We ran r2SCAN + T-matrix and Boltzmann transport on C-site Br in 4H-carborundum (4H polytype, hexagonal (h) C site, charge +3, no free-carrier scattering, 1e20 defects/cm³) (remark: this method missed its lab check on dopants that give free carriers; the defect's scattering is probably a little low) and found that its mean defect-induced phonon scattering rate at 2 THz is 0.69 ns⁻¹, its mean defect-induced phonon scattering rate at 3 THz is 5.5 ns⁻¹, its mean defect-induced phonon scattering rate at 4 THz is 50 ns⁻¹, its mean defect-induced phonon scattering rate at 6 THz is 190 ns⁻¹, its mean defect-induced phonon scattering rate at 8 THz is 110 ns⁻¹ and its mean defect-induced phonon scattering rate at 12 THz is 100 ns⁻¹.